DFT results

| compound | space group | method | result |
|---|---|---|---|
| Y2Ta4Zn3N3 | C2/c | DFT-r2SCAN | number of 2p electrons per nitrogen atom in filled states 4.0; EF-referenced center of mass of the occupied N 2p partial DOS -6.19 eV |
| C14H14Br2N4Pb | No. 13 | r²SCAN+rVV10 | number of 2p electrons per nitrogen atom in filled states 3.4; band center ε_2p − E_VBM of occupied N states -4.25 eV; number of 1s electrons per hydrogen atom in filled states 0.7; band center ε_1s − E_VBM of occupied H states -5.70 eV; number of 4p electrons per bromine atom in filled states 5.5; band center ε_4p − E_VBM of occupied Br states -1.57 eV |
| Ca3Pd4Bi8 | Pbam | r²SCAN+rVV10 | number of 4d electrons per palladium atom in filled states 9.4; EF-referenced center of mass of the occupied Pd 4d partial DOS -3.21 eV; number of 6s electrons per bismuth atom in filled states 1.9; EF-referenced center of mass of the occupied Bi 6s partial DOS -10.96 eV; number of 6p electrons per bismuth atom in filled states 3.5; EF-referenced center of mass of the occupied Bi 6p partial DOS -2.81 eV |
| KC2O4N5·2H2O | No. 1 | r²SCAN+rVV10 | number of 3p electrons per potassium atom in filled states 6.0; band center ε_3p − E_VBM of occupied K states -10.08 eV; number of 2p electrons per carbon atom in filled states 2.1; band center ε_2p − E_VBM of occupied C states -4.80 eV; number of 2p electrons per oxygen atom in filled states 4.6; band center ε_2p − E_VBM of occupied O states -2.62 eV |
| Br5 Fe1 H2 | No. 11 | r²SCAN+U+rVV10 | number of 3d electrons per iron atom in filled states 6.0; band center ε_3d − E_VBM of occupied Fe states -5.70 eV; number of 1s electrons per hydrogen atom in filled states 0.5; band center ε_1s − E_VBM of occupied H states -4.52 eV; number of 4p electrons per bromine atom in filled states 5.4; band center ε_4p − E_VBM of occupied Br states -1.64 eV |
| Cu1 Sb1 Te1 | No. 198 | DFT-r2SCAN | number of 5s electrons per tellurium atom in filled states 1.9; EF-referenced center of mass of the occupied Te 5s partial DOS -11.87 eV; number of 5p electrons per tellurium atom in filled states 4.3; EF-referenced center of mass of the occupied Te 5p partial DOS -3.58 eV |
| Cl12 K5 V3 | No. 189 | r²SCAN+U+rVV10 | number of 3p electrons per potassium atom in filled states 6.0; EF-referenced center of mass of the occupied K 3p partial DOS -13.11 eV; number of 3d electrons per vanadium atom in filled states 3.5; EF-referenced center of mass of the occupied V 3d partial DOS -1.58 eV; number of 3p electrons per chlorine atom in filled states 5.6; EF-referenced center of mass of the occupied Cl 3p partial DOS -3.40 eV |
| BaIrAuGa2 | P4/mmm | DFT-r2SCAN | number of 5p electrons per barium atom in filled states 5.9; EF-referenced center of mass of the occupied Ba 5p partial DOS -14.44 eV; number of 5d electrons per iridium atom in filled states 8.1; EF-referenced center of mass of the occupied Ir 5d partial DOS -3.33 eV; number of 5d electrons per gold atom in filled states 9.8; EF-referenced center of mass of the occupied Au 5d partial DOS -4.37 eV |
| Cd3 Tb1 | No. 194 | DFT-r2SCAN | number of 5d electrons per terbium atom in filled states 3.0; EF-referenced center of mass of the occupied Tb 5d partial DOS -1.64 eV; number of 4d electrons per cadmium atom in filled states 9.9; EF-referenced center of mass of the occupied Cd 4d partial DOS -9.08 eV |
| TiTa6Mo2 | C2/m | DFT-r2SCAN | number of 3d electrons per titanium atom in filled states 2.8; EF-referenced center of mass of the occupied Ti 3d partial DOS -1.31 eV; number of 5d electrons per tantalum atom in filled states 4.0; EF-referenced center of mass of the occupied Ta 5d partial DOS -1.90 eV; number of 4d electrons per molybdenum atom in filled states 5.4; EF-referenced center of mass of the occupied Mo 4d partial DOS -1.92 eV |
| Bi1 F8 Pd2 | No. 12 | r²SCAN+rVV10 | number of 2p electrons per fluorine atom in filled states 5.6; EF-referenced center of mass of the occupied F 2p partial DOS -4.76 eV |
| C10H12MoO2S4 | P-1 | r²SCAN+rVV10 | number of 4d electrons per molybdenum atom in filled states 5.0; band center ε_4d − E_VBM of occupied Mo states -2.79 eV; number of 1s electrons per hydrogen atom in filled states 0.6; band center ε_1s − E_VBM of occupied H states -5.20 eV; number of 2p electrons per carbon atom in filled states 2.7; band center ε_2p − E_VBM of occupied C states -5.30 eV |
| N10 Ra1 Si7 | No. 7 | DFT-r2SCAN | number of 3p electrons per silicon atom in filled states 1.1; band center ε_3p − E_VBM of occupied Si states -5.02 eV; number of 2p electrons per nitrogen atom in filled states 4.6; band center ε_2p − E_VBM of occupied N states -3.54 eV |
| BaMgNiF6 | P-31c | r²SCAN+U | number of 5p electrons per barium atom in filled states 6.0; band center ε_5p − E_VBM of occupied Ba states -9.54 eV; number of 3d electrons per nickel atom in filled states 8.1; band center ε_3d − E_VBM of occupied Ni states -1.36 eV; number of 2p electrons per fluorine atom in filled states 5.8; band center ε_2p − E_VBM of occupied F states -2.60 eV |
| Cs1 Mo1 O6 Pa1 | No. 74 | DFT-r2SCAN | number of 5p electrons per cesium atom in filled states 5.9; band center ε_5p − E_VBM of occupied Cs states -6.78 eV; number of 6d electrons per protactinium atom in filled states 1.6; band center ε_6d − E_VBM of occupied Pa states -3.00 eV; number of 5f electrons per protactinium atom in filled states 1.5; band center ε_5f − E_VBM of occupied Pa states -1.77 eV |
| Ga1 Ni1 Pd1 Zn1 | No. 216 | DFT-r2SCAN | number of 4s electrons per gallium atom in filled states 1.3; EF-referenced center of mass of the occupied Ga 4s partial DOS -7.58 eV; number of 4p electrons per gallium atom in filled states 2.7; EF-referenced center of mass of the occupied Ga 4p partial DOS -4.07 eV |
| Ni1 Rh1 Sn4 | No. 123 | DFT-r2SCAN | number of 5p electrons per tin atom in filled states 2.6; EF-referenced center of mass of the occupied Sn 5p partial DOS -3.83 eV |
| AuGaTe2 | P1 | r²SCAN+rVV10 | number of 5d electrons per gold atom in filled states 9.6; band center ε_5d − E_VBM of occupied Au states -4.25 eV; number of 4s electrons per gallium atom in filled states 1.2; band center ε_4s − E_VBM of occupied Ga states -6.94 eV; number of 4p electrons per gallium atom in filled states 1.9; number of 5s electrons per tellurium atom in filled states 1.8 |
| N1 Nb1 Pt1 Ti2 | No. 123 | DFT-r2SCAN | number of 3d electrons per titanium atom in filled states 2.7; EF-referenced center of mass of the occupied Ti 3d partial DOS -2.26 eV; number of 4d electrons per niobium atom in filled states 4.0; EF-referenced center of mass of the occupied Nb 4d partial DOS -2.79 eV; number of 5d electrons per platinum atom in filled states 8.9; EF-referenced center of mass of the occupied Pt 5d partial DOS -3.78 eV |
| AgSO3F | C2/m | r²SCAN+rVV10 | number of 2p electrons per fluorine atom in filled states 5.4; band center ε_2p − E_VBM of occupied F states -6.04 eV |
| Ir2 Mg5 | No. 194 | DFT-r2SCAN | number of 5d electrons per iridium atom in filled states 8.8; EF-referenced center of mass of the occupied Ir 5d partial DOS -2.16 eV |
| α-SnWO4 | - | DFT-r2SCAN | number of 2p electrons per oxygen atom in filled states 4.9; band center ε_2p − E_VBM of occupied O states -4.03 eV |
| Rb2Li2ThTe4 | C2/m | r²SCAN+rVV10 | number of 4p electrons per rubidium atom in filled states 6.0; band center ε_4p − E_VBM of occupied Rb states -10.83 eV; number of 6d electrons per thorium atom in filled states 2.4; number of 5f electrons per thorium atom in filled states 0.6; band center ε_5f − E_VBM of occupied Th states -0.72 eV; number of 5s electrons per tellurium atom in filled states 1.7 |
| Er3 Ga8 Rh3 | No. 71 | DFT-r2SCAN | number of 4p electrons per gallium atom in filled states 2.2; EF-referenced center of mass of the occupied Ga 4p partial DOS -3.40 eV |